baddeleyite-type hafnium oxide, As incorporated on the O sublattice, 4-fold Hf-coordinated O site, mean distance 2.20 Å, total magnetic moment 0 μB for q = +3 and 1 μB for q = +2, metastable configuration for q = +2
functional: HISS
remark: it has rearranged away from the named sites; one charge is never the lowest (negative U); the host also self-traps holes; such values missed their lab check
emission width at 0 K (hole capture at charge +2): 0.58 eV